DFT results

r²SCAN gives Ba3TeO6 [R-3] a bulk modulus of 97 GPa. r²SCAN predicts that the calcium copper nitride CaCuN [C2/c] has an energy above hull of 27 meV/atom, a cohesive energy of 4.22 eV/atom and a density of 4.22 g/cm³. r2SCAN + SOC gives the magnesium cadmium selenide Mg2Cd3Se5 [I-4m2] a valence split off energy of 0.35 eV, a valence spin splitting of 0.00 meV and a conduction spin splitting of 0.00 meV. r²SCAN gives the strontium scandium silicide SrScSi4 [Pbam] a mean Bader basin volume (Sr) of 19.0 Å³, a mean Bader basin volume (Sc) of 11.6 Å³ and a mean Bader basin volume (Si) of 22.7 Å³.